Calculated properties

r²SCAN run on interstitial O near the a-SiO2/a-InGaZnO4 interface (model 2), within the a-InGaZnO4 film, 1.1 Å away from interface no. 2, (2 In, 1 Zn)-coordinated at net charge +2, (2 In, 1 Zn)-coordinated at net charge -2 (remark: one site in one model; the glass itself may hold the carrier; the defect moves or rebonds away from this site; the same calculation in HSE06 missed its lab check) finished: transition level above valence band of amorphous InGaZnO4 (+1/0) = 0.26 eV
HSE06 run on an O vacancy near the interface of amorphous HfO2 on amorphous InGaZnO4, 0.0 Å into the amorphous HfO2 from interface 1 (remark: one site in one model; one charge is only metastable; includes a wider rearrangement of the stack; this method missed its lab check) finished: transition level above valence band of amorphous InGaZnO4 (+1/0) = 2.69 eV
HISS run on O vacancy with 2 neighboring O replaced by 2 N, near the a-Al2O3/a-InGaZnO4 interface, 0.2 Å from interface 1 on the amorphous InGaZnO4 side (remark: one site in one model; a metastable level in HSE06; the defect moves or rebonds away from this site; includes a wider rearrangement of the stack; the same calculation in HSE06 missed its lab check) finished: transition level above valence band of amorphous InGaZnO4 (+3/+2) = 3.00 eV, transition level above valence band of amorphous InGaZnO4 (+2/+1) = 3.16 eV